Calculations on a 2D slab of InS (-1% biaxial strain in its plane) with r2SCAN meta-GGA yield a calculated band gap of 2.38 eV.